Formula & Symmetry & Case & Functional & Result \\
\hline
YSc2CBi & P2/m, no. 10 & Sb at the Bi position (Sb_Bi), sublattice concentration 1/6 & r²SCAN & DOS within ~0.4 eV of E_F 0.715 states/eV per atom \\
InNiLa3S7 & P63, no. 173 & - & GGA-PBEsol & cell spin magnetic moment 4 μB; largest atomic spin magnetic moment 1.195 μB \\